DFT results

We ran RPBE on OH adsorbed on bare IrO2(110) (coverage 0.83 per nm², intact) (remark: the thin slab distorts) and found that its shortest bond from adsorbate O to surface Ir is 1.95 Å.